Computed values

low-density amorphous InGaZnO₄ (4.75 g/cm³) with one O atom replaced by N (EF = EC, with ½N₂ and ½O₂ as reference states) was studied in HSE06 (relaxed in HSE06) (remark: a learned potential made the glass; not checked against measurements, and a related check on crystals missed), where its σ(E_f) over sites, q = +1 equals 0.48 eV, its σ(E_f) over sites, q = 0 equals 0.20 eV and its σ(E_f) over sites, q = -1 equals 0.31 eV.